r²SCAN+rVV10 with HSE06 band edges run on monolayer BiTeI stacked on monolayer InSe finished: electron barrier from the lower sheet into the upper = -1.250 eV
r²SCAN+rVV10 with HSE06 band edges run on monolayer WTeSe stacked on monolayer BiTeI (remark: unreliable, as it has next to no gap) finished: electron barrier from the lower sheet into the upper = 1.380 eV
r²SCAN+rVV10 with HSE06 band edges run on monolayer PdS2 stacked on monolayer PtSeTe (remark: this method missed its lab check) finished: electron barrier from the lower sheet into the upper = -0.210 eV
r²SCAN+rVV10 with HSE06 band edges run on monolayer HfNCl stacked on monolayer BiITe finished: electron barrier from the lower sheet into the upper = 0.621 eV
r²SCAN+rVV10 with HSE06 band edges run on GeH on PbI2 finished: electron barrier from the lower sheet into the upper = 1.150 eV
r²SCAN+rVV10 with HSE06 band edges run on BiTeI on BiTeCl finished: electron barrier from the lower sheet into the upper = 0.521 eV
r²SCAN+rVV10 with HSE06 band edges run on monolayer HfS3 stacked on monolayer BiITe finished: electron barrier from the lower sheet into the upper = 0.129 eV
r²SCAN+rVV10 with HSE06 band edges run on monolayer PtTeSe stacked on monolayer Bi2Te2Se finished: electron barrier from the lower sheet into the upper = 0.657 eV
r²SCAN+rVV10 with HSE06 band edges run on monolayer PtSe2 stacked on monolayer Bi2Te2Se finished: electron barrier from the lower sheet into the upper = 1.035 eV
r²SCAN+rVV10 with HSE06 band edges run on Bi2Te2Se on ZrS3 finished: electron barrier from the lower sheet into the upper = -0.488 eV
r²SCAN+rVV10 with HSE06 band edges run on monolayer BiI3 stacked on monolayer In2Se3-tet finished: electron barrier from the lower sheet into the upper = -0.768 eV
r²SCAN+rVV10 with HSE06 band edges run on monolayer Bi2Se3 stacked on monolayer MoSi2N4 finished: electron barrier from the lower sheet into the upper = -1.908 eV
r²SCAN+rVV10 with HSE06 band edges run on WTe2 on Mo0.75W0.25Te2 (remark: this method missed its lab check) finished: electron barrier from the lower sheet into the upper = 0.049 eV
r²SCAN+rVV10 with HSE06 band edges run on monolayer Bi2Te2Se stacked on monolayer SnS (remark: unreliable, as it has next to no gap) finished: electron barrier from the lower sheet into the upper = -2.039 eV
r²SCAN+rVV10 with HSE06 band edges run on monolayer CdI2 stacked on monolayer BiBrTe finished: electron barrier from the lower sheet into the upper = 1.057 eV
r²SCAN+rVV10 with HSE06 band edges run on monolayer Bi2Te3 stacked on monolayer BiTeCl (remark: unreliable, as it has next to no gap) finished: electron barrier from the lower sheet into the upper = 0.652 eV